| Compound | Symmetry | Case | Theory | Remark | Energy of formation [eV] |
|---|---|---|---|---|---|
| MgAg2SiS4 | #82 | neutral Mg-site vacancy, 32-atom cell, from the pure elements | PET-OMat-S (machine-learned potential) | - | 4.19 |
| Ga5AlAs6 | #1 | neutral As antisite on the Ga site (site 3 of 5), 24-atom cell, from the pure elements | DFT (r2SCAN) | doubtful: it includes the strain energy of another functional's geometry | 2.38 |
| Cu3AgBr4 | #111 | neutral Ag-site vacancy, under -2% of biaxial strain in the (001) plane (on the ordered crystal's own axes), 32-atom cell, from the pure elements | DFT (PBE) | - | -0.51 |
| BaB6 | #166 | neutral B-site vacancy, under +3% of biaxial strain in the (111) plane, 28-atom cell, Ba-rich | LAK | doubtful: it includes the strain energy of another functional's geometry | 4.46 |
| SrMg2Bi2 | P-3m1 | neutral Mg-on-Sr antisite, 30-atom cell, from the pure elements | DFT (r2SCAN) | - | 2.56 |
| rhombohedral LaGaO3 | R-3c | neutral La vacancy, 30-atom cell, from the pure elements | DFT (PBEsol) | - | 12.80 |
| ordered Hf0.75Zr0.25O2 | #25 | neutral Hf-site vacancy (site 1 of 2), 24-atom cell, from the pure elements | r²SCAN+D3(BJ)-ATM | doubtful: it includes the strain energy of another functional's geometry | 17.18 |
| Sc2AlN3 | #11 | neutral Sc antisite on the Al site, 24-atom cell, from the pure elements | DFT (r2SCAN) | - | -1.89 |
| HfSSe | #156 | neutral Se antisite on the S site, under +1.5% of biaxial strain in the (0001) plane, 27-atom cell, from the pure elements | DFT (r2SCAN) | doubtful: it includes the strain energy of another functional's geometry | 0.45 |
| Ba2HfNbO6 | #123 | neutral Ba-site vacancy, 30-atom cell, from the pure elements | SevenNet-l3i5 (machine-learned potential) | - | 2.64 |
| AlN | #139 | neutral N self-interstitial, under -2% of biaxial strain in the (001) plane, 32-atom cell, N-rich | MACE-MPA-0 (machine-learned potential) | - | 6.16 |
| Ba7Ga4As9 | Pmmn | neutral Ba vacancy (7-fold site), 40-atom cell, from the pure elements | DFT (r2SCAN) | doubtful: it includes the strain energy of another functional's geometry | 4.70 |
| TaWMo2Se8 | #25 | neutral Mo-site vacancy (site 2 of 2), 24-atom cell, from the pure elements | rVV10 | doubtful: it includes the strain energy of another functional's geometry | 4.41 |
| Sr4SiIBr3 | P-43m | neutral Br vacancy, 36-atom cell, from the pure elements | MACE-MPA-0+D3(BJ) (machine-learned potential) | - | 3.87 |
| TiSn3O8 | #65 | neutral Sn-site vacancy (site 1 of 2), 24-atom cell, from the pure elements | DFT (PBE) | - | 10.08 |
| AuCuO | Cmme | neutral O vacancy, 24-atom cell, from the pure elements | TPSS | doubtful: it includes the strain energy of another functional's geometry | 0.95 |
| TaW2N3 | #155 | neutral N-site vacancy, 24-atom cell, from the pure elements | DFT (r2SCAN) | - | 1.01 |
| ZrSnS3Se | P3m1 | neutral Se-on-Sn antisite, 24-atom cell, from the pure elements | MS2 | doubtful: it includes the strain energy of another functional's geometry | 2.20 |
| ordered Hf0.5Zr0.5Br4 | #3 | neutral Br-site vacancy (site 4 of 4), 30-atom cell, from the pure elements | PBE+D3(BJ) | - | 3.58 |
| AlB2-type TiB2 | #191 | neutral Ti-site vacancy, 24-atom cell, Ti-rich | vdW-DF-C09 | doubtful: it includes the strain energy of another functional's geometry | 6.05 |
| beta-Y2Si2O7 | #12 | neutral Y-site vacancy, 33-atom cell, from the pure elements | PW91 | doubtful: it includes the strain energy of another functional's geometry | 14.70 |
| fluorite-type Al2Cu | #225 | neutral Al self-interstitial, 24-atom cell, Al-rich | DFT (PBEsol) | doubtful | 0.92 |
| rock-salt ScN | Fm-3m | neutral Sc vacancy, 32-atom cell, N-rich | DFT (r2SCAN) | - | 5.71 |
| ZrS2 | #14 | neutral interstitial Cu atom, 24-atom cell, S-rich | DFT (PBEsol) | - | 0.22 |
| InAlO3 | #194 | neutral O-site vacancy (3-fold site), 30-atom cell, from the pure elements | RPBE | - | 5.84 |
| Al | #225 | neutral interstitial N atom, 27-atom cell, from the pure elements | DFT (r2SCAN) | - | -0.88 |
| In2GaAl3N6 | #156 | neutral In-site vacancy (site 2 of 2), 36-atom cell, from the pure elements | DFT (PBE) | - | 5.11 |
| ordered In0.375Ga0.625As | #38 | neutral Ga-site vacancy (site 1 of 3), 32-atom cell, from the pure elements | PET-OMAD-S (machine-learned potential) | - | 2.88 |
| Hf2Ge | #140 | neutral Hf-site vacancy, 24-atom cell, Hf-rich | revPBE | doubtful: it includes the strain energy of another functional's geometry | 3.66 |
| CaF2-type PtAl2 | - | neutral Al-site vacancy, 48-atom cell, Pt-rich | PET-OMat-S (machine-learned potential) | - | 0.84 |
| ordered Sn0.5Si4.5C | #8 | neutral C-site vacancy (next to 4 Si), 36-atom cell, from the pure elements | DFT (PBE) | doubtful: it includes the strain energy of another functional's geometry | 0.58 |
| Cu2NF | #115 | neutral Cu-site vacancy, 32-atom cell, from the pure elements | DFT (PBEsol) | - | 1.19 |